Task: estimate the LDA result for B2NP (space group P-6m2, No. 187) (remark: doubtful).
Answer: G_VRH 48.41 GPa, E_VRH 124.8 GPa, c11 479.1 GPa, c12 249.2 GPa, c13 1.75 GPa and c33 33.39 GPa

Task: estimate the HSE06+D3(BJ) result for a sheet of ordered Ge0.5Sn0.5I2 (under an in-plane biaxial strain of -0.75%).
Answer: calculated energy gap 2.55 eV

Q: What does rigid-ion Morse (force field) give for ordered Ba0.5Ca0.5TiO3 (space group P4/mmm, No. 123) ([001] axis strained uniaxially by +2%)?
A: The V/N is 12.2 A^3/atom.

Q: What does HSE06 give for ordered Hf0.25Zr0.75O2 (space group P-4m2, No. 115) (-1.6% biaxial strain parallel to (001))?
A: The calculated minimum direct energy gap is 5.954 eV.

Task: estimate the SevenNet-l3i5+D3(BJ) (machine-learned potential) result for Ti2SnPb3O9 (space group Cm, No. 8).
Answer: V/N 13.1 A^3/atom

Task: estimate the rigid-ion Morse (force field) result for ordered SrZr0.5Ti0.5O3 (space group P4/mmm, No. 123).
Answer: V/N 13.2 A^3/atom

Task: estimate the rSCAN result for Nb4Cr4CN3 (space group Amm2) (+6.75% shear strain between [100] and [010]).
Answer: calculated energy gap 0.00 eV

Q: What does PBEsol give for Al4Ni3 (space group Cm, No. 8)?
A: The V/N is 12.9 A^3/atom.